Formula & Symmetry & Case & Theory & Result \\
\hline
Fe5CoPtNi & P4/mmm & +0.8% uniaxial strain along [010] & PBE & net magnetization 1.93 μB/atom \\
SiGeO4 & P21 & - & MACE-MPA-0 (machine-learned potential) & volume 16.5 Å^3/atom \\
B2 LuAu & Pm$\bar{3}$m & -3% biaxial strain in (111), no Poisson relaxation & r²SCAN & average distance from each atom to its closest neighbor 2.957 angstrom; smallest first-neighbour distance of gold 2.957 angstrom; distance from gold to the furthest atom in its first coordination sphere 3.038 angstrom \\
LiAgGeS$_3$ & P2$_1$ & biaxial ε$_∥$ = +1%, (001) plane & PET-OMat-S (machine-learned potential) & volume 22.1 Å^3/atom \\